First-principles data

- SiClI₂/TiSi(210) adsorption system (Si-terminated surface, crystal axes chosen so that b < c < a): rev-vdW-DF2 (remark: this method missed its lab check; some starts fell apart, so it may be short-lived) energy of formation from HCl(g), SiH₄(g), HI(g) and H₂(g) -4.32 eV